Calculated properties

formula & space group & case & functional & result & experimental value \\
\hline
Y3CBi & Cmmm & (110) surface & r²SCAN+rVV10 & work function 3.13 eV & - \\
Ba2 S3 & I4$_1$md & - & HSEsol & formation energy -1.87 eV per atom & - \\
Fe2 Se2 Tl1 & Cmcm & - & r2SCAN & bulk modulus 43 GPa & - \\
Br12 Pb7 Se1 & R$\bar{3}$ & - & HSE06 & calculated band gap 2.79 eV & - \\
Al1 Fe6 Ga2 & C2/m & - & r²SCAN+DMFT at 600 K with a fixed double counting & daylight transmittance of a metal's 10 nm film by DMFT 25 %; paramagnet's gap in DMFT's optics 0.0 eV; weight of the conductivity under 0.5 eV by DMFT, as a share of the bands' 82 %; absorption coefficient at 5000 nm by DMFT 26.6 per μm; reflectance at 5000 nm by DMFT 83 %; solar absorptance of a flat surface by DMFT 41.3 % & - \\
Bi4O4Se3 & Amm2 & - & HSE06 & calculated least direct gap 1.59 eV; calculated band gap with spin-orbit coupling 0.69 eV & - \\
B1 Si1 Ta4 & P4/mcc & (102) face & r2SCAN & work function 4.21 eV & - \\
Be4 Cd1 Te5 & I$\bar{4}$m2 & - & r²SCAN+rVV10 & density 5.31 g/cm³; energy above competing phases 34 meV/atom; cohesive energy 3.38 eV/atom & - \\
K1 Li1 O1 & Cmce & temperature: 300, bands: hse06, carriers: electrons, doping: 19 & strained cells' levels (r²SCAN, without spin-orbit coupling) & electrons' deformation potential 2.8 eV & - \\
antiperovskite Ba$_3$SnO & - & - & r²SCAN+rVV10 & transmittance of daylight through a film 200 nm thick 0.00 %; plasmonic quality −ε1/ε2 at 555 nm 0.00; reflectance at 555 nm 39 %; contrast of the reflectance between polarisations at 555 nm 0 points & - \\
B1 Pd2 & Pnnm & - & r2SCAN & density 9.76 g/cm³; energy above competing phases -32 meV/atom; cohesive energy 5.07 eV/atom; states at Fermi level 0.26 per eV per atom & density = 9.93 g/cm³ (orthorhombic, theoretical density) \\
S4 Sc3 & Cmmm & - & r2SCAN & plasma energy in r2SCAN 3.66 eV; resistivity at 300 K of a square wire 8 nm wide in r2SCAN 44.8 μΩ cm; phonon-limited resistivity at 77 K by Ziman's formula in r2SCAN 2.13 μΩ cm; Drude lifetime of the electrons at 300 K in r2SCAN 15.8 fs; rise of the phonon-limited resistivity with temperature at 300 K in r2SCAN 0.396 % per K; ratio of the highest to the lowest resistivity by direction in r2SCAN 1.05 & - \\